DFT results

With SevenNet-l3i5 (machine-learned potential), we obtain for Cu4AgPt3 (Pmm2) a Debye temperature from elastic wave velocities of 250.3 K.
With PBEsol, we obtain for ordered CdS0.8Se0.2 (I-4) a Debye temperature from elastic wave velocities of 210.8 K.
With PET-OMat-S (machine-learned potential), we obtain for Sn2Ga2Y3 (C2/m) a Debye temperature from elastic wave velocities of 268.7 K.
With PBEsol, we obtain for NiCo2TiSi2 (Pmn21) a Debye temperature from elastic wave velocities of 473.9 K.